{"formula": "FeCo3", "sg": "P-6m2", "case": "(11-20) surface, 4.9 Å film", "xc": "DFT-PBEsol", "remark": "doubtful: the cells may differ in a second way, such as a distortion that only some of them made, so their differences needn't come from the stated change", "electron work function [eV]": 4.41}
{"formula": "TiSnS4", "sg": "Imma", "xc": "DFT (LDA)", "G_Hill [GPa]": 26.42, "modulus of elasticity (Hill average) [GPa]": 66.54, "Poisson's ratio (Voigt–Reuss–Hill average)": 0.259, "longitudinal wave speed cL in a polycrystal [km/s]": 4.538, "shear sound speed (polycrystalline) [km/s]": 2.587, "Debye temperature from elastic constants [K]": 311.9}
{"formula": "SnGe3", "sg": "P3m1", "case": "(11-20) surface, 8.3 Å film, hydrogen-capped", "xc": "DFT (LDA)", "theoretical Eg (direct) [eV]": 1.169}
{"formula": "Zn2CdS2Se", "sg": "P3m1, trigonal", "case": "substitutional gold on the zinc site (next to 3 S and 1 Se), substitution level 1/8", "xc": "DFT-PBE", "remark": "doubtful", "total spin magnetic moment of the cell [μB]": 0.442, "maximum atom-resolved spin moment [μB]": 0.117}
{"formula": "Th2SiGeO8", "sg": "I-4m2, tetragonal", "xc": "HSE03", "theoretical largest eigenvalue gap in the neighborhood of the Fermi level [eV]": 6.043, "theoretical ε(lowest unoccupied) − ε(highest occupied) [eV]": 6.043}
{"formula": "ordered Ga0.8Al0.2P", "sg": "Imm2, orthorhombic", "xc": "r²SCAN+D3(BJ)", "E_f [eV atom⁻¹]": -0.56}
{"formula": "1T-PtSe2", "case": "substitutional phosphorus on the selenium site, substitution level 1/18", "xc": "optB88-vdW", "remark": "doubtful", "N(E) within ~0.4 eV of EF [states/eV per atom]": 0.241}
{"formula": "NiNa2O2", "sg": "C2/m, monoclinic", "case": "substitutional gold on the nickel site, substitution level 1/7", "xc": "BLYP", "theoretical ε(lowest unoccupied) − ε(highest occupied) [eV]": 0.279}
{"formula": "AlH3", "sg": "Pnnm", "case": "(010) surface, 11.0 Å film", "xc": "DFT-PBE", "remark": "doubtful: it includes the strain energy of another functional's geometry", "surface energy σ [J/m2]": 0.46}
{"formula": "wurtzite Si0.5Ge0.5 (10-10) surface", "case": "slab thickness 13.6 Å, H-passivated", "xc": "DFT-PBEsol", "IP [eV]": 4.31}
{"formula": "TiWS2Te2", "sg": "P-6m2, hexagonal", "case": "substitutional arsenic on the tellurium site, substitution level 1/8", "xc": "PBE+D3(BJ)", "energy of substitution [eV]": 0.20}
{"formula": "PtTaSi2 (100) surface", "sg": "Pmn2_1, orthorhombic", "case": "7.0 Å thick", "xc": "DFT-PBEsol", "IP [eV]": 4.65}
{"formula": "Hg3Sr2Ba", "sg": "P-3m1, trigonal", "xc": "SevenNet-l3i5 (machine-learned potential)", "E_f [eV atom⁻¹]": -0.54}
{"formula": "ZnCd4SeS4", "sg": "Cm, monoclinic", "xc": "PET-OMAD-S (machine-learned potential)", "G_Hill [GPa]": 18.96, "modulus of elasticity (Hill average) [GPa]": 51.50, "ω_max(Γ) of the simulation cell [1/cm]": 305.5, "energy relative to the composition-weighted average of Cd4ZnS5 and Cd4ZnSe5 in their Cm forms [meV per atom]": 2.450, "Poisson's ratio (Voigt–Reuss–Hill average)": 0.358, "longitudinal wave speed cL in a polycrystal [km/s]": 4.151}
{"formula": "Fe3Ge", "sg": "Pm-3m, cubic", "xc": "DFT-PBEsol", "unit cell dimension a [Å]": 3.584, "mass per unit volume [g/cm^3]": 8.661, "average nearest-neighbour interatomic distance [Å]": 2.534, "shortest interatomic distance [Å]": 2.534, "expt.": "a = 3.66 Å (cubic L1_2 (ε1))"}
{"formula": "AlGaInAs3", "sg": "Imm2, orthorhombic", "xc": "DFT (r2SCAN)", "unit cell dimension a [Å]": 4.106, "lattice constant b [Å]": 4.112, "cell length c [Å]": 17.48}
{"formula": "TiSn3S4Te2Se2", "sg": "C2/m", "xc": "PET-OMAD-S (machine-learned potential)", "G_Hill [GPa]": 17.44, "modulus of elasticity (Hill average) [GPa]": 45.26, "ω_max(Γ) of the simulation cell [1/cm]": 310.1, "energy relative to the composition-weighted average of TiSn3S4Te4 and TiSn3S4Se4 in their C2/m forms [meV per atom]": -3.530, "Poisson's ratio (Voigt–Reuss–Hill average)": 0.298, "longitudinal wave speed cL in a polycrystal [km/s]": 3.410}
{"formula": "ordered Sn0.5Ge0.5 (11-20) surface", "sg": "P3m1, trigonal", "case": "slab thickness 8.6 Å, H-passivated", "xc": "DFT (LDA)", "electron affinity [eV]": 4.14}
{"formula": "β-Ga2O3 (100) surface", "sg": "C2/m, monoclinic", "case": "12.1 Å thick", "xc": "DFT-PBEsol", "remark": "doubtful: it includes the strain energy of another functional's geometry", "surface energy σ [J/m2]": 0.66}
{"formula": "WNb2CN2", "sg": "P3m1, trigonal", "case": "neutral niobium monovacancy (next to 6 N), 24-atom simulation cell", "xc": "DFT-PBE", "N(E) within ~0.4 eV of EF [states/eV per atom]": 0.320}
{"formula": "AlIn4GaSe6", "case": "sheet", "xc": "PET-OMat-S+D3(BJ) (machine-learned potential)", "remark": "doubtful: the cell and its end members may not have kept one structure", "enthalpy of mixing from the two-dimensional end members AlGa5Se6 and AlIn5Se6 of the same structure type [meV per atom]": -1.565}
{"formula": "SnZn2GeO6", "sg": "R3, rhombohedral", "case": "substitutional gallium on the germanium site, substitution level 1/4", "xc": "DFT-PBE", "energy of substitution [eV]": 1.11}
{"formula": "GaScAlBN4", "sg": "Aem2", "xc": "rev-vdW-DF2", "remark": "doubtful: it includes the strain energy of another functional's geometry", "energy relative to the composition-weighted average of GaAl2BN4 and GaSc2BN4 in their Aem2 forms [meV per atom]": 51.75}
{"formula": "PtSnS2TeSe", "case": "two-dimensional crystal", "xc": "rev-vdW-DF2", "remark": "doubtful: it includes the strain energy of another functional's geometry", "E_f [eV atom⁻¹]": -0.23}
{"formula": "In2GaP2As", "sg": "Imm2", "case": "(100) surface, 4.2 Å film", "xc": "DFT (LDA)", "electron affinity [eV]": 3.70}
{"formula": "ordered W0.5Mo0.5N", "sg": "P-3m1, trigonal", "case": "substitutional vanadium on the tungsten site, substitution level 1/9", "xc": "DFT-PBEsol", "unit cell dimension a [Å]": 2.823, "cell length c [Å]": 5.668, "mean dopant–neighbour distance over the 6 closest atoms [Å]": 2.122, "relative variation of the volume per atom [%]": -0.765}
{"formula": "In2PAs", "sg": "P-4m2", "xc": "HSE06@PBE", "theoretical bandgap [eV]": 0.75}
{"formula": "Al2RuNb", "sg": "I-4m2, tetragonal", "xc": "PET-OMAD-S (machine-learned potential)", "bulk modulus K [GPa]": 167}
{"formula": "GaAl5P2As4", "sg": "Cm", "case": "(010) surface, 18.0 Å film", "xc": "DFT-PBE", "electron affinity [eV]": 4.29}
{"formula": "ScGaPN", "sg": "I-4m2, tetragonal", "xc": "DFT-PBE", "remark": "doubtful: the average over energy may be far from the value at the Fermi level itself, and can even change the other way", "N(E) within ~0.4 eV of EF [states/eV per atom]": 0.207}
{"formula": "Hg3AuO2", "sg": "Pmma, orthorhombic", "xc": "PBE+D3(BJ)", "N(E) within ~0.4 eV of EF [states/eV per atom]": 0.337}
{"formula": "Si2GeC", "sg": "P-4m2", "xc": "PET-OMat-S (machine-learned potential)", "G_Hill [GPa]": 52.37, "modulus of elasticity (Hill average) [GPa]": 136.1, "Poisson's ratio (Voigt–Reuss–Hill average)": 0.300, "longitudinal wave speed cL in a polycrystal [km/s]": 6.931, "shear sound speed (polycrystalline) [km/s]": 3.708, "Debye temperature from elastic constants [K]": 496.2}